Calculated properties

Q: What does r2SCAN give for UCo4Pb (F-43m)?
A: The density of states within about 0.2 eV of the Fermi energy is 1.025 states/eV per atom.

Task: estimate the WC result for NbPd2Au (R-3m).
Answer: density of states within about 0.2 eV of the Fermi energy 0.748 states/eV per atom and average v_F 5.210 10⁵ m/s

Q: What does r2SCAN give for DyIrInGa4 (P4/mmm)?
A: The density of states within about 0.2 eV of the Fermi energy is 0.662 states/eV per atom, the spin polarisation of the electronic states near the Fermi level is -63.25 % and the highest spin moment of any atom is 4.688 Bohr magnetons.

Q: What does PBEsol give for VTi2Si2C5 (P3m1) (+3% biaxial strain in the (11-20) plane)?
A: The density of states within about 0.2 eV of the Fermi energy is 0.502 states/eV per atom, the spin polarisation of the electronic states near the Fermi level is 25.12 %, the highest spin moment of any atom is 0.307 Bohr magnetons and the mean in-plane normal stress in the tension-positive convention is 10.14 GPa.

Q: What does PBEsol give for BaAgZn2 intermetallic (R-3m)?
A: The density of states within about 0.2 eV of the Fermi energy is 0.671 states/eV per atom and the average v_F is 5.163 10⁵ m/s.

Task: estimate the r2SCAN result for indium(II) selenide (I4/mmm) (-3% equibiaxial strain in (110)).
Answer: density of states within about 0.2 eV of the Fermi energy 0.042 states/eV per atom, elastic strain energy 22.48 meV atom⁻¹ and mean in-plane normal stress in the tension-positive convention -5.206 GPa

Task: estimate the LDA result for tungsten aluminum oxide (WAlO4) (Cmmm) (uniaxially strained by +0.75% along [010]).
Answer: density of states within about 0.2 eV of the Fermi energy 0.220 states/eV per atom

Task: estimate the r2SCAN result for AgCu4PdSn2 intermetallic (Pmm2).
Answer: density of states within about 0.2 eV of the Fermi energy 0.294 states/eV per atom

Task: estimate the HSE06 result for WC-type ruthenium monoboride (uniaxially strained by +1.6% along [11-20]).
Answer: density of states within about 0.2 eV of the Fermi energy 0.195 states/eV per atom and average v_F 9.343 10⁵ m/s

Q: What does r2SCAN+rVV10 give for MnCoPtAu6 intermetallic (Cm)?
A: The density of states within about 0.2 eV of the Fermi energy is 0.370 states/eV per atom, the spin polarisation of the electronic states near the Fermi level is -25.59 % and the highest spin moment of any atom is 4.336 Bohr magnetons.

Task: estimate the AM05 result for Hf4Ru3Zn intermetallic (P4/mmm) (at p = 6 GPa).
Answer: density of states within about 0.2 eV of the Fermi energy 0.263 states/eV per atom

Task: estimate the r2SCAN+rVV10 result for copper cadmium zinc oxide (CuCdZn2O4) (P3m1).
Answer: density of states within about 0.2 eV of the Fermi energy 0.188 states/eV per atom, spin polarisation of the electronic states near the Fermi level -96.29 % and highest spin moment of any atom 0.634 Bohr magnetons

Q: What does HSE06 give for RuFe3Al4 intermetallic (P4/mmm) (remark: doubtful: it relaxed to a cell whose proportions differ from the given one's by over 8%)?
A: The density of states within about 0.2 eV of the Fermi energy is 0.270 states/eV per atom, the spin polarisation of the electronic states near the Fermi level is -38.54 % and the highest spin moment of any atom is 2.853 Bohr magnetons.

Task: estimate the r2SCAN+rVV10 result for CuSiS2Se (C2/m) ((001) biaxial strain, ε_∥ = +3.6%, ε_⊥ = 0).
Answer: density of states within about 0.2 eV of the Fermi energy 0.660 states/eV per atom

Task: estimate the LDA (VWN) result for TiZnPb2 intermetallic (P4/mmm).
Answer: density of states within about 0.2 eV of the Fermi energy 0.674 states/eV per atom

Task: estimate the r2SCAN result for PbGeAs2 (P-4m2).
Answer: density of states within about 0.2 eV of the Fermi energy 0.397 states/eV per atom and average v_F 5.595 10⁵ m/s

Q: What does PBEsol give for Pt8CuAg intermetallic (P4/m)?
A: The density of states within about 0.2 eV of the Fermi energy is 1.247 states/eV per atom.

Q: What does MS-PBEl give for vanadium copper germanide (VCu2Ge) (I4/mmm) (uniaxially strained by +1% along [110])?
A: The density of states within about 0.2 eV of the Fermi energy is 0.802 states/eV per atom and the average v_F is 3.710 10⁵ m/s.

Task: estimate the HSE03+SOC result for ZrPt3Ge2Si2 (Pm) (same cell size and shape as ZrNi3Ge2Si2).
Answer: density of states within about 0.2 eV of the Fermi energy 0.320 states/eV per atom

Task: estimate the r2SCAN result for PdCuAsO (P4/nmm) (-0.75% equibiaxial strain in (001)).
Answer: density of states within about 0.2 eV of the Fermi energy 0.529 states/eV per atom, elastic strain energy 1.226 meV atom⁻¹ and mean in-plane normal stress in the tension-positive convention -1.557 GPa

Q: What does MVS give for Ti2NbWC3 (Cm) (remark: doubtful: the average over energy may be far from the value at the Fermi level itself, and can even change the other way)?
A: The density of states within about 0.2 eV of the Fermi energy is 0.385 states/eV per atom.

Q: What does PBEsol give for LiAu2Al intermetallic (Fm-3m) (same cell size and shape as ZrAu2Al)?
A: The density of states within about 0.2 eV of the Fermi energy is 0.292 states/eV per atom, the average v_F is 11.68 10⁵ m/s, the G_VRH is 17.69 GPa, the VRH Young's modulus is 46.52 GPa, the elastic stiffness constant C11 is 53.47 GPa and the elastic stiffness constant C12 is 36.08 GPa.

Task: estimate the r2SCAN result for Au3Sn intermetallic (Pmmn).
Answer: density of states within about 0.2 eV of the Fermi energy 0.234 states/eV per atom

Task: estimate the MS0 result for potassium tantalum bromide (K2TaBr6) (Fm-3m) (uniaxially strained by +2.4% along [110]).
Answer: density of states within about 0.2 eV of the Fermi energy 1.007 states/eV per atom